[r2SCAN+U] lithium copper oxide (LiCu₂O₂) (Pnma, orthorhombic): magnetization M = 0.00 μB/atom
[r²SCAN] calcium tantalum tungsten carbide (CaTaWC) (C2/m, monoclinic): magnetization M = 0.01 μB/atom